Computed values

Calculations on the reaction Si-O + H2O → Si-OH + H-O of one molecule with one Si-O bond in glassy Hf2Si2O5N2 (at one 1.59 Å bond picked as typical, with the attacked Si bonded to 4 O, and the leaving O to 1 Si and 1 Hf at an angle of 129° to the bond) with PBE0-D3(BJ) on r2SCAN+rVV10 geometries (remark: the same calculation in r2SCAN+rVV10 missed its lab check on reaction energies; a learned potential made the glass; other bonds change too; the search is unsure in glasses with a metal; the attacked bond doesn't fully break) yield a reaction energy ΔE referenced to the isolated molecule and the bare glass, negative if favorable of 0.18 eV.